formula, space group, functional, shortest As–P distance [angstrom], shortest Pd–P distance [angstrom], shortest Ca–P distance [angstrom]
As2Ca2P3Pd6, "I4/mmm, no. 139", r²SCAN, 2.31, 2.46, 3.15